{"compound": "ordered LaNiSn₀.₅Si₀.₅As", "space_group": "P4mm, no. 99", "system": "(001) plane strained biaxially by +1%, remaining dimensions unchanged", "method": "PBEsol+DMFT", "calculated energy gap [eV]": 0.0}
{"compound": "Ni₉Ca₂Sr", "space_group": "R3̄m, no. 166", "method": "DFT (PBEsol)", "calculated energy gap [eV]": 0.0}
{"compound": "Ti4GaC2O", "space_group": "P-6m2", "method": "DFT (r2SCAN)", "calculated energy gap [eV]": 0.0}
{"compound": "Sn₂HfLa₂", "space_group": "Immm, no. 71", "method": "AM05", "calculated energy gap [eV]": 0.0}
{"compound": "Al₂AgS₄", "space_group": "P4̄2m, no. 111", "system": "+1% (001) biaxial strain", "method": "HISS", "calculated energy gap [eV]": 0.0}
{"compound": "Al₅NAs₂Bi₂", "space_group": "R3m, no. 160", "system": "lattice fixed to that of Al₅NAs₂Sb₂", "method": "hybrid DFT (HSE06)", "calculated energy gap [eV]": 0.0}
{"compound": "V₂TiSrO₈", "space_group": "P3̄m1, no. 164", "method": "DD-r2SCANH", "calculated energy gap [eV]": 4.5}
{"compound": "ordered GaTa₀.₂₅Nb₀.₇₅O₄", "space_group": "C2, no. 5", "system": "[001] axis strained uniaxially by -3.6%", "method": "GW (G0W0 from r2SCAN)", "calculated energy gap [eV]": 4.9}
{"compound": "EuNi4Sb2", "space_group": "I4/mcm", "method": "HSE12s", "calculated energy gap [eV]": 0.0}
{"compound": "Cu₄Pd₅", "space_group": "I4/mmm, no. 139", "system": "+2% (100) biaxial strain", "method": "hybrid DFT (HSE06)", "calculated energy gap [eV]": 0.0}
{"compound": "Ca2LaPt2PdGa3", "space_group": "Amm2", "system": "at 6 GPa", "method": "hybrid DFT (HSE06)", "calculated energy gap [eV]": 0.0}
{"compound": "PbAg₂SiO₄", "space_group": "I4̄, no. 82", "method": "GLLB-SC", "calculated energy gap [eV]": 3.3}
{"compound": "GaTlHf₄N₂", "space_group": "P6̄m2, no. 187", "method": "hybrid DFT (HSE06)", "calculated energy gap [eV]": 0.0}
{"compound": "AlCu₈", "space_group": "C2/m, no. 12", "method": "DFT (PBEsol)", "calculated energy gap [eV]": 0.0}
{"compound": "In2Al2P3Sb", "space_group": "R3m", "system": "-1% biaxial strain in the (11-20) plane", "method": "DFT-LDA", "calculated energy gap [eV]": 0.0}
{"compound": "RuMoTa₄C₂N₄", "space_group": "Cm, no. 8", "method": "DFT (r2SCAN)", "calculated energy gap [eV]": 0.0}